Ni on one N site 0.8 Å below the N-terminated ε-TaN(10-11) surface, nickel relaxes away from the ideal site
functional: rev-vdW-DF2
remark: this method missed its lab check on pure metals
substitution energy (Ni taken from ferromagnetic solid Ni, N returned to gaseous NH3 minus 3/2 H2): 1.86 eV
energy change on moving the impurity to this site from an equivalent site 4.8 Å below the surface: -3.74 eV

amorphous InZnO_x (In/Zn = 2/1), In atom (bonded to 5 O at 2.07 to 2.20 Å), quenched structure 5, no defects
functional: HSE06 on r2SCAN geometries
remark: such values missed their lab check, which had only other elements; a learned potential made the glass
¹¹⁵In quadrupole coupling C_Q (eQV_zz/h): 175 MHz